DFT-PBEsol predicts that LiBa3SrB3N6 (#166) (remark: doubtful: the cell and its end members may not have kept one structure) has a mixing energy relative to LiSr4B3N6 and LiBa4B3N6 in the Im-3m structure of -0.823 meV per atom.

DFT-HSE06 predicts that LiBaSr3B3N6 (#166) (remark: doubtful: the cell and its end members may not have kept one structure) has a mixing energy relative to LiSr4B3N6 and LiBa4B3N6 in the Im-3m structure of -1.686 meV per atom.